{"compound": "MgSn2", "space_group": "P-62m", "method": "PET-OMAD-S (machine-learned potential)", "formation energy [eV per atom]": -0.07}
{"compound": "IrRhCdGa", "space_group": "F-43m", "method": "HSE06", "bulk modulus [GPa]": 200}
{"compound": "SrMoF6", "space_group": "I4/m", "system": "uniaxial strain ∥ [110]: -1%", "method": "HSE06", "magnetic moment [μB per atom]": 0.25}
{"compound": "YNiRh", "space_group": "P-6m2", "method": "r2SCAN", "elastic constant C33 [GPa]": 135.7, "elastic constant C44 [GPa]": 40.81, "Poisson's ratio (Hill average)": 0.341, "longitudinal speed of sound in a polycrystal [km/s]": 4.870, "transverse speed of sound in a polycrystal [km/s]": 2.395, "elastic Debye temperature [K]": 304.5}
{"compound": "Sc2BiAs", "space_group": "R-3m", "method": "PBEsol", "elastic Debye temperature [K]": 280.5}
{"compound": "SrPtSn2Si", "space_group": "I4mm", "system": "constrained to the BaPtSn2Si lattice", "method": "r2SCAN", "density of states within about 0.2 eV of the Fermi level [states/eV per atom]": 0.286}
{"compound": "Sr2MnSeO6", "space_group": "I4/m", "method": "optB88-vdW+U", "remark": "not the ground state", "density of states within about 0.4 eV of the Fermi level [states/eV per atom]": 0.091, "spin polarisation near the Fermi level [%]": 35.98, "largest spin moment on one atom [μB]": 3.247}
{"compound": "YZrTe", "space_group": "P4/nmm", "method": "mBEEF", "density of states within about 0.2 eV of the Fermi level [states/eV per atom]": 0.484}
{"compound": "Fe4Ga4SiGe", "space_group": "C2/m", "method": "r2SCAN", "remark": "not the ground state", "volume [Å³ per atom]": 14.3}
{"compound": "Cd2HgIn3Sb3S3", "space_group": "Cm", "method": "AM05", "calculated band gap [eV]": 0.00}
{"compound": "Ni4SiAs3", "space_group": "P-6m2", "method": "r2SCAN", "volume [Å³ per atom]": 13.7}
{"compound": "ordered Si0.125Ge0.875", "space_group": "Pmm2", "method": "GFN1-xTB (tight binding)", "remark": "doubtful: the gap is so narrow that the bands may be crossed or inverted", "calculated band gap [eV]": 0.10}